{"formula": "AlZnSbTe", "sg": "Pmm2, no. 25", "xc": "r²SCAN+rVV10", "crystal density [g cm⁻³]": 4.94, "E_hull (compound itself excluded from the hull) [meV atom⁻¹]": 45, "atomization energy per atom [eV atom⁻¹]": 3.02}
{"formula": "Sr2TiTaO6", "sg": "I4/m", "xc": "r2SCAN", "calculated electronic band gap [eV]": 0.0}
{"formula": "Be4AlSbTe4", "sg": "R3m", "case": "temperature: 300", "xc": "r²SCAN+rVV10", "r2SCAN BTE lattice thermal conductivity along c at room temperature [W/m·K]": 25.21, "relative increase in κ_ph at room temperature with all elements monoisotopic (r²SCAN including dispersion forces) [%]": 26.4}
{"formula": "rock-salt LaTe", "xc": "r²SCAN, for the best-conducting or the mean polarisation", "remark": "above a zero of ε1 at 2.20 eV that is too damped to count", "lowest plasmon energy for the most conductive or the average polarisation [eV]": 10.17}
{"formula": "Al2SiO4F2", "sg": "P42/mnm", "xc": "r2SCAN", "calculated electronic band gap [eV]": 6.6}
{"formula": "Cu₇Mn", "sg": "Fm-3m, no. 225", "case": "double counting: following, bands: r2scan, kelvin: 600", "xc": "r²SCAN+DMFT at 600 K, paramagnetic, with an assumed rate for phonons", "ρ (paramagnetic, DMFT, T = 600 K) [μΩ·cm]": 25, "S(600 K) from paramagnetic DMFT [μV K⁻¹]": 14}
{"formula": "BiHf₂S(10-12) surface", "sg": "P6₃/mmc, no. 194", "xc": "r2SCAN", "specific surface energy [J/m^2]": 0.9}
{"formula": "Al₈Co₂KSi(100) surface", "sg": "Cmmm, no. 65", "case": "ISPIN = 1", "xc": "r2SCAN", "work function Φ [eV]": 4.1}